DFT results

According to DFT-r2SCAN, triclinic Na8SnGeO6 (P1, no. 1) (remark: doubtful: it includes the strain energy of another functional's geometry) has a formation energy referenced to the P1 phases of Na4SnO3 and Na4GeO3 of 2.005 meV atom⁻¹.